Simulation summary

Q: What does r²SCAN+rVV10 give for Ba3Pt2Bi2I [R-3m, No. 166]?
A: The magnetic moment is 0.00 μ_B/atom.

Task: estimate the r2SCAN result for CeIr [Cmcm, No. 63].
Answer: magnetic moment 0.00 μ_B/atom

Task: estimate the r²SCAN+rVV10 result for alpha-Hg2MoO4 [C2/c].
Answer: electron density-of-states effective mass 0.95 m_e, smallest principal value of the conduction-band effective mass tensor 0.25 m_e, maximum directional electron effective mass 1.17 m_e, energy of the next band above the CBM at the same k-point, relative to the CBM 0.63 eV, valence-band DOS effective mass 1.42 m_e and smallest principal effective mass of holes 0.58 m_e

Task: estimate the r²SCAN+rVV10 result for Pb2(BO3)I [P321, No. 150].
Answer: formation energy from the elements -1.72 eV/atom

Q: What does r2SCAN give for PrZrO2N [P2_1/c, No. 14] (remark: 4f levels left out)?
A: The calculated E_gap is 2.34 eV.

Task: estimate the r2SCAN result for WPt2 [Immm].
Answer: TDDFT reflectance at 58.4 nm 29.8 %, TDDFT reflectance at 30.4 nm 1.41 %, absorption length at 58.4 nm (TDDFT) 4.0 nm and absorption length at 30.4 nm (TDDFT) 11.0 nm

Task: estimate the r²SCAN+D4 result for ScSiTe3 [R-3, No. 148].
Answer: cell volume per atom 30.9 Å³ per atom

Q: What does r2SCAN give for PdCd2 [Pnma, No. 62] (wavelength: 747, thickness: 10)?
A: The CIE b* is 20, the chroma is 20, the solar absorptance α_s (flat surface) is 24 %, the T_vis (daylight, 10 nm thick film) is 41 %, the width of the hyperbolic energy window is 0.00 eV and the difference in reflectivity between polarization directions at a wavelength of 747 nm is 10 points.